{"formula": "benzotriazole adsorbed on α-quartz SiO2(0001) with 9.7 geminal silanols per nm²", "case": "coverage 0.70 per nm², intact", "xc": "ωB97M-V//r2SCAN+rVV10", "remark": "the same calculation in r2SCAN+rVV10 missed its lab check", "adsorption energy (negative if bound) [eV]": -0.81}
{"formula": "amorphous Al2O3/amorphous InGaZnO4 heterostructure", "case": "O atom (bonded to 3 Al at 1.76 to 1.89 Å; 2.7 Å from the defect's centre; 2.4 Å into the amorphous Al2O3 from the interface) at an O vacancy (charge +2; 2.0 Å into the amorphous Al2O3 from the interface) in a stack", "xc": "HSE06 ΔSCF", "remark": "atoms' shifts narrowly missed their lab check; one small model of the interface; includes a wider rearrangement of the stack", "EB(O 1s, with defect) − EB(O 1s, same atom without defect) [eV]": 0.15}